{"compound": "CaHf7O15", "space_group": "P1", "method": "r2SCAN", "energy above hull [meV/atom]": 58, "cohesive energy [eV/atom]": 7.59, "density [g/cm³]": 9.46, "formation energy with spin-orbit coupling [eV/atom]": -3.707}
{"compound": "KCdSb", "space_group": "P4/nmm, tetragonal", "method": "r²SCAN+rVV10", "energy above hull [meV/atom]": 6, "cohesive energy [eV/atom]": 2.20, "density [g/cm³]": 4.82, "formation energy with spin-orbit coupling [eV/atom]": -0.514}
{"compound": "Ag₄InAl₂", "space_group": "P3m1, trigonal", "method": "r2SCAN", "absorption of a small sphere in water (400 to 700 nm) [μm²/μm³]": 9.3, "absorption of a small sphere in water (700 to 1350 nm) [μm²/μm³]": 2.9}
{"compound": "RbLiSnSe2", "space_group": "C2/m", "method": "r²SCAN+rVV10", "hole mass (at 21° from the normal to the ab plane) [m_e]": 1.6, "hole mass (at 7° from [10−1]) [m_e]": 3.5, "hole mass (along b) [m_e]": 4.1}
{"compound": "BaCa₂Ge₄", "space_group": "Immm, orthorhombic", "method": "r2SCAN", "permittivity at 633 nm (ε1)": 9.4, "permittivity at 633 nm (ε2)": 10}
{"compound": "AuSb2Xe2F12", "space_group": "P-1", "method": "r²SCAN+rVV10", "volume [Å³ per atom]": 18}
{"compound": "Y₅Sc", "space_group": "Amm2, orthorhombic", "method": "r2SCAN", "remark": "metallic, and in good metals electrons carry most of the heat", "bulk over shear modulus": 1.50, "longitudinal sound speed [km/s]": 4.38, "transverse sound speed [km/s]": 2.60, "mean sound speed [km/s]": 2.88, "Debye temperature [K]": 269, "minimum lattice thermal conductivity [W/(m K)]": 0.53}
{"compound": "CuAu₅", "space_group": "P6̄2m, hexagonal", "method": "r2SCAN", "reflectance (450 nm) [%]": 53, "reflectance (550 nm) [%]": 62, "reflectance (633 nm) [%]": 66, "reflectance (650 nm) [%]": 69}
{"compound": "Tl₂Ag₂F₇", "space_group": "Cmmm, orthorhombic", "method": "r2SCAN", "mean Bader charge (Tl) [e]": 1.72, "mean Bader charge (Ag) [e]": 0.76, "mean Bader charge (F) [e]": -0.71}
{"compound": "TaCo₂Rh", "space_group": "P4/mmm, tetragonal", "method": "r2SCAN", "sizes of spin moments (with spin-orbit coupling, Ta) [μB]": 0.29, "sizes of spin moments (with spin-orbit coupling, Co) [μB]": 1.23, "net spin moment (with spin-orbit coupling) [μB per formula unit]": 1.82}
{"compound": "Ti₃GaC", "space_group": "Pmmm, orthorhombic", "method": "r2SCAN", "mean Bader basin volume (Ti) [Å³]": 11.8, "mean Bader basin volume (Ga) [Å³]": 23.4, "mean Bader basin volume (C) [Å³]": 13.1}
{"compound": "Sc₃Mg₂Pd", "space_group": "Cmmm, orthorhombic", "method": "r2SCAN", "nearest neighbours (Sc–Pd) [Å]": 2.74, "nearest neighbours (Sc–Mg) [Å]": 2.95}
{"compound": "Ti₅NbRu₆", "space_group": "Immm, orthorhombic", "method": "r2SCAN", "reflectance (450 nm) [%]": 64, "reflectance (550 nm) [%]": 59, "reflectance (633 nm) [%]": 58, "reflectance (650 nm) [%]": 57}
{"compound": "CuMg₃Sn₂S₈", "space_group": "Imm2, orthorhombic", "method": "r2SCAN", "nearest neighbours (Cu–S) [Å]": 2.31, "nearest neighbours (Mg–S) [Å]": 2.39, "nearest neighbours (Sn–S) [Å]": 2.50}
{"compound": "Y₂Ni₂Zn", "space_group": "C2/c, monoclinic", "method": "r2SCAN", "field gradient Vzz (Zn) [×10²¹ V/m²]": -3.67, "field gradient's asymmetry (Zn)": 0.28, "quadrupole coupling size (Zn) [MHz]": 10.8, "highest NQR line (Zn) [MHz]": 3.20}
{"compound": "EuAt2·2H2O", "space_group": "C2/c", "method": "r2SCAN", "distance to the next valence band of its spin [eV]": 0.00, "distance to the valence top of the other spin [eV]": 1.59}